Simulation summary

optB88-vdW predicts that IrB4 (space group R-3m) (on the lattice of NiB4) has a density of states within about 0.2 eV of the Fermi level of 0.335 states/eV per atom.
HSE06+D3(BJ) predicts that Se4TiZr (space group No. 10) ((100) plane strained biaxially by -1.5%) has a density of states within about 0.2 eV of the Fermi level of 0.072 states/eV per atom, an energy relative to the unstrained cell of 4.992 meV/atom and a mean in-plane stress, positive in tension of -2.359 GPa.
PBEsol gives CsF6LiZn (space group No. 149) a density of states within about 0.2 eV of the Fermi level of 1.167 states/eV per atom, a shear modulus (Hill average) of 8.20 GPa, a Young's modulus (Hill average) of 22.03 GPa, an elastic constant C11 of 36.83 GPa, an elastic constant C12 of 23.17 GPa and an elastic constant C13 of 15.91 GPa.
TM gives La2RuSrY (space group No. 123) a density of states within about 0.2 eV of the Fermi level of 1.092 states/eV per atom.